1. near-interface carbon interstitial in SiO2/4H-SiC(11-20), 6.4 Å into the 4H-SiC from interface 1, bonded to 1 C + 2 Si at charge +2, bonded to 1 C + 3 Si at charge -2: HSE06 (remark: one site in one model; this method missed its lab check) vertical transition level for charge -1 to -2 above the VBM of 4H-SiC 3.17 eV, E_relax after vertical transition (-1 → -2) 0.39 eV, vertical transition level for charge -2 to -1 above the VBM of 4H-SiC 2.33 eV, E_relax after vertical transition (-2 → -1) 0.45 eV, configuration-coordinate difference ΔQ between the -1 and -2 charge states 1.2 amu^½ Å